Simulation summary

Within PBEsol, a (110)-oriented surface of rock-salt tantalum(IV) carbide (6.3 Å film) is found to have a workfunction of 4.27 eV. When TaC (Fm-3m) is measured, the work function is 3.7 eV (in vacuum, approximate). Within PBEsol, the (001) surface of FeB-type TiSi [Pnma] (9.9 Å film) is found to have a workfunction of 4.14 eV. Within PBE, a (100)-oriented surface of cobalt monoboride [Pnma, No. 62] (5.2 Å film) is found to have a workfunction of 4.33 eV. Within PBE+U, the (0001) surface of Fe2O3 [R-3c] (8.8 Å film) (remark: doubtful) is found to have a workfunction of 4.26 eV. Experiment gives Fe2O3 (α, R-3c) a work function of 4.5 eV (single crystal, (0001) face, ion-bombarded surface). A (10-10)-oriented surface of MnNiS2 [R-3m, No. 166] (3.8 Å film) was studied in LDA, where its workfunction equals 5.32 eV. Within PBEsol, the (11-20) surface of CaMn2P2 [P-3m1] (3.7 Å film) is found to have a workfunction of 3.79 eV. Within PW91, an isolated sheet of SeTeZr [P3m1, No. 156] (1 layer) (remark: doubtful) is found to have a workfunction of 4.82 eV. Within PBE, the (100) surface of Ti3Sn2Sb2 [C2/m] (13.1 Å film) is found to have a workfunction of 3.91 eV. A (100)-oriented surface of AuSi3Sr [I4mm, No. 107] (6.7 Å film) was studied in r2SCAN, where its workfunction equals 3.98 eV. Within PBE, a (010)-oriented surface of ordered PtGe0.5Si0.5 [P2_1/m, No. 11] (3.6 Å film) is found to have a workfunction of 4.83 eV. A film, in (100) orientation, of chromium(IV) oxide (about 9 Å thick) was studied in PBE, where its workfunction equals 6.00 eV. A (110)-oriented surface of B2 CoGa [Pm-3m, No. 221] (8.2 Å film) was studied in PBE, where its workfunction equals 4.83 eV. A (110)-oriented surface of Al2CuIr [Cmme, No. 67] (4.3 Å film) was studied in rev-vdW-DF2, where its workfunction equals 4.92 eV. A sheet of Fe2SSe was studied in PBEsol, where its workfunction equals 4.81 eV. Within PBE, a (11-20)-oriented surface of BiIn2 [P-6m2, No. 187] (13.6 Å film) is found to have a workfunction of 3.64 eV. Within PBEsol, the (110) surface of ZrTiN2 [P4/mmm] (4.5 Å film) is found to have a workfunction of 2.52 eV.